With DFT-HSE06, we obtain for indium substituting for germanium (In_Ge) in YMnGeO₅ (P1̄, triclinic) (1-in-4 replacement) a substitutional energy of 2.61 eV.
Calculations on the ordered Mg₀.₄Zn₀.₆S₀.₈Te₀.₂(112̄0) surface (R3m, rhombohedral) (t_film = 5.9 Å) with DFT-PBEsol yield an electron affinity of 3.43 eV.
With DFT-r2SCAN, we obtain for tin substituting for indium (Sn_In) (next to 2 As and 2 P) in ordered In₀.₈Al₀.₂P₀.₂As₀.₈ (I4̄m2, tetragonal) (1-in-12 replacement) a length of lattice vector a of 4.240 Å, a cell length c of 30.04 Å, an average distance from the dopant site to its 4 nearest neighbors of 2.645 Å and a ΔV/V (per-atom volumes) of 1.112 %.
Calculations on a neutral Ag vacancy (site 1 of 2) in SrAg2SnS3Se (P1) (32-atom cell, from the pure elements) with DFT-r2SCAN yield a defect formation energy of 0.33 eV.